Computed values

| compound | space group | system | functional | true stress at 1% tensile strain [GPa] | true stress at 2.5% tensile strain [GPa] | true stress at 5% tensile strain [GPa] | true stress at 7.5% tensile strain [GPa] | true stress at 10% tensile strain [GPa] | true stress at 12.5% tensile strain [GPa] |
|---|---|---|---|---|---|---|---|---|---|
| germanium | Fd3̄m | ordered alloy with Si on 1 of 2 Ge sites, neutral GeSi cell of symmetry F-43m, in tension along [111], other stresses relaxed | DFT-PBEsol | 1.61 | 3.95 | 7.56 | 10.7 | 13.2 | 15.2 |